## TaIr (I41/amd), Ti_{Ta}, site fraction 1/18
GGA-PBEsol results
substitutional energy: -0.55 eV

## Cu3SbS4 (P-43m), Pt substituting for Cu, 1 in 12
vdW-DF2 results
remark: doubtful: it includes the strain energy of another functional's geometry
substitutional energy: 1.12 eV

## double perovskite Sr2AlTaO6, Zn_{Al}, site fraction 1/4
GGA-PBEsol results
substitutional energy: 6.30 eV

## Sn3Ge4 (R-3m), Al_{Ge} (site 2 of 4), site fraction 1/24
LDA results
substitutional energy: 0.39 eV

## ordered LiCl0.75Br0.25 (Pm-3m), Ag_{Li} (next to 6 Cl), site fraction 1/16
HSE results
substitutional energy: 2.76 eV

## BaPt2In (P63/mmc), Rb_{Ba}, site fraction 1/8
optPBE-vdW results
remark: doubtful: it includes the strain energy of another functional's geometry
substitutional energy: 1.86 eV

## Ag2FeSnS4 (Fmm2), Al_{Sn}, site fraction 1/4
MS1 results
remark: doubtful: it includes the strain energy of another functional's geometry
substitutional energy: -1.70 eV

## WC-type RuB, vanadium on the Ru site, site fraction 1/18
r2SCAN+SOC results
remark: doubtful: it includes the strain energy of another functional's geometry
substitutional energy: 0.76 eV

## Cd2ZnSe3 (Imm2), Br_{Se} (next to 2 Cd and 2 Zn), site fraction 1/15
BEEF-vdW results
remark: doubtful: it includes the strain energy of another functional's geometry
substitutional energy: 0.41 eV

## TaMoSSe3 (P3m1), P_{S} (next to 3 Mo), site fraction 1/6
MS-PBEl results
remark: doubtful: it includes the strain energy of another functional's geometry
substitutional energy: 1.51 eV

## Hf6NiTe2 (P31m), Br substituting for Te, 1 in 6
optB88-vdW results
remark: doubtful: it includes the strain energy of another functional's geometry
substitutional energy: 1.02 eV

## In2AlAs3 (Pm), Sn_{Al} (site 1 of 2), site fraction 1/4
HSE results
remark: doubtful: it includes the strain energy of another functional's geometry
substitutional energy: 1.77 eV